Simulation summary

r2SCAN+rVV10 gives HgPbS2 (#187) a ΔHf of -0.22 eV/atom. MACE-MPA-0 (machine-learned potential) gives Nb3Co2Ni2Si5 (Pmm2) a frequency of the lowest Γ-point optical mode (negative values denote imaginary frequencies) of 62.86 1/cm.